DFT results

formula	system	method	remark	quadrupole coupling C_Q of ¹⁷O [MHz]
low-density amorphous InGaZnO₄ (5.24 g/cm³)	O atom (bonded to 2 In, 1 Ga and 1 Zn; 2.63 Å from the defect) at interstitial H (charge +1; as a hydroxyl; nearest metals Zn at 2.4 Å, In at 2.6 Å, Zn at 2.6 Å, Zn at 2.8 Å and In at 2.9 Å)	LAK on r2SCAN geometries	such values missed their lab check; a learned potential made the glass	3.10